r2SCAN run on ZrRu2Si2 (I4/mmm) finished: cell volume per atom = 15.5 Å³ per atom
MACE-MPA-0 (machine-learned potential) run on Cr2Ga (I4/mmm) finished: cell volume per atom = 13.1 Å³ per atom
SevenNet-0 (machine-learned potential) run on LiNiH3 (R-3m) finished: cell volume per atom = 7.2 Å³ per atom
PET-OMAD-S (machine-learned potential) run on MgSc4PdCu2 (R-3m) finished: cell volume per atom = 18.0 Å³ per atom
r²SCAN+D4 run on LiSrBi (Pnma) finished: cell volume per atom = 28.8 Å³ per atom
PET-OMat-S (machine-learned potential) run on Nb2VIr5 (Amm2) finished: cell volume per atom = 15.2 Å³ per atom
r2SCAN run on Y2Au2Pb (P42/mnm) finished: cell volume per atom = 23.9 Å³ per atom
r2SCAN run on Pd8SnAs2 (P-1) finished: cell volume per atom = 15.8 Å³ per atom